## SrMg2(AsO4)2 (space group P-1)
r2SCAN results
atomic volume: 12.8 Å³ per atom

## Ag2TeSeS2 (space group Cc, monoclinic)
r²SCAN+rVV10 shifted to the HSE06 gap results
refractive index n for 589 nm light polarised at 51° to the c axis: 3.82
589 nm refractive index along an indicatrix axis inclined at 22° to a: 4.16
refractive index nb at 589 nm: 4.46